Calculated properties

Calculations on WAl2OF5 (I4mm) (on the lattice of WTl2OF5) with LDA yield a computed Eg of 0.00 eV.

Calculations on C6H8N2 (P21/c, No. 14) (pressure: 6 GPa) with HSE06+D3(BJ) yield a computed Eg of 3.58 eV.

With v2-sregTM, we obtain for PdCu4 (P42/m, No. 84) (-2.4% equibiaxial strain in (001)) a computed Eg of 0.00 eV.

With BEEF-vdW, we obtain for Hf3ZrRu4 (C2/m, No. 12) a computed Eg of 0.00 eV.

With HSE06, we obtain for In2Ga2BAs5 (I-4m2, No. 119) a computed Eg of 0.63 eV.

With rev-vdW-DF2, we obtain for 3R-Nb2CS2 a computed Eg of 0.00 eV. As measured, Nb2CS2 (MXene) has a band gap of 0 eV (a metal, no gap).

Calculations on HfZr2CrC4 (P1, No. 1) (chemically ordered, Cm) with HSE03 yield a computed Eg of 0.00 eV.

Calculations on Ti3WCu2 (P4/mmm) with HSE06 yield a computed Eg of 0.00 eV.